DFT results

[SG4] Sc8P4Se3S (Fmm2) (remark: doubtful: it includes the strain energy of another functional's geometry): energy of mixing from Sc2PSe and Sc2PS in the Pmmn structure = 3.429 meV/atom
[SG4] Sc8P4SeS3 (Fmm2) (remark: doubtful: it includes the strain energy of another functional's geometry): energy of mixing from Sc2PSe and Sc2PS in the Pmmn structure = 3.390 meV/atom